Calculated properties

At the HSE06+D3 level, C3H9ClSi (P21/m) (+1.8% shear strain between [001] and [010]) shows an electron band mass of 0.55 m₀.
At the HSE06 hybrid DFT level, PtSiS (Pca2_1) shows an electron band mass of 0.27 m₀.